Calculated properties

CoSnF7 (P-1, #2) by r²SCAN+U+rVV10 → largest local moment 2.97 μ_B, magnetization 0.00 T, ferromagnetic stabilization energy relative to the lowest competing magnetic order -3 meV per magnetic atom
CaIn2Sb2 (R-3m, #166) by r²SCAN+rVV10 → volume 31.8 A^3/atom
BaGa2GeTe5 (P-1) by r2SCAN → ΔE_f -0.71 eV atom⁻¹
TaGe9 (I-4, #82) by r2SCAN → density ρ 5.84 g/cm^3, decomposition energy ΔE_d (compound minus competing phases) 359 meV/atom, cohesive energy per atom 3.99 eV atom⁻¹, electronic density of states at the Fermi level N(E_F) 0.25 per eV per atom
MoS (P63/m, #176) by r²SCAN+rVV10 → density ρ 5.22 g/cm^3, decomposition energy ΔE_d (compound minus competing phases) 158 meV/atom, cohesive energy per atom 5.13 eV atom⁻¹, electronic density of states at the Fermi level N(E_F) 0.45 per eV per atom
Mg5Cu2As4 (P-4m2, #115), (1 1 0) slab by r2SCAN → specific surface energy 0.64 J m-2
FeAl2Ge (P2/m, #10) by r2SCAN → density ρ 4.93 g/cm^3, decomposition energy ΔE_d (compound minus competing phases) 36 meV/atom, cohesive energy per atom 4.08 eV atom⁻¹, electronic density of states at the Fermi level N(E_F) 0.01 per eV per atom
ScCrC2 (P63/mmc, #194) by r2SCAN → largest local moment 1.20 μ_B, magnetization 0.00 T, abs((N_↑ − N_↓)/(N_↑ + N_↓)) at E_F 0.00 %, ferromagnetic stabilization energy relative to the lowest competing magnetic order -71 meV per magnetic atom
Sr2OTe (I-42d, #122) by r2SCAN → volume 28.8 A^3/atom
Be2TeSe (P-4m2, #115) by r²SCAN+rVV10 → ΔE_f -0.67 eV atom⁻¹
Tl2Ca2O5 (Cmc21) by DD-r²SCANH with spin-orbit coupling → calculated bandgap 2.64 eV
MnHf2TaN5 (P1, #1) by r2SCAN → magnetization M 0.00 μ_B/atom
Ba5Ti2Tc2O13 (Cmcm) by r2SCAN → shear elastic modulus 83 GPa, Young's modulus (Y) 211 GPa
Li2HgO2 (R-3m, #166) by r2SCAN → density ρ 6.61 g/cm^3, decomposition energy ΔE_d (compound minus competing phases) 48 meV/atom, cohesive energy per atom 3.29 eV atom⁻¹
La12CoNiSb10Te2 (Pmm2, #25) by r2SCAN → density ρ 6.36 g/cm^3, decomposition energy ΔE_d (compound minus competing phases) 71 meV/atom, cohesive energy per atom 4.75 eV atom⁻¹, electronic density of states at the Fermi level N(E_F) 0.31 per eV per atom
CuGe2Sb2 (R-3m, #166) by r²SCAN+rVV10 → magnetization M 0.00 μ_B/atom
CaVO2 (R-3m, #166) by r2SCAN → magnetization M 0.00 μ_B/atom
CoPd6PtSi4 (P-62m, #189) by r2SCAN → shear elastic modulus 52 GPa, Young's modulus (Y) 143 GPa
YIn2N3 (Cmc21, #36) by r2SCAN → magnetization M 0.00 μ_B/atom
PmP2O6Br (P43212, #96) by r²SCAN+rVV10 → volume 17.6 A^3/atom
RbAgSnBi2 (P-3m1, #164) by r²SCAN+rVV10 → volume 34.6 A^3/atom
MnB3 (C2/m, #12) by r2SCAN → magnetization M 0.00 μ_B/atom
Ho2Ir6B (Fm-3m, #225) by r2SCAN (remark: 4f moments left out) → magnetization M 0.00 μ_B/atom
CsCuTe3Se (P212121, #19) by r²SCAN+rVV10 → calculated E_g^dir 1.02 eV